Simulation summary

PET-OMAD-S (machine-learned potential) predicts that lithium peroxide (space group P-6m2) has an energy relative to the C2/m structure of 11.67 meV/atom.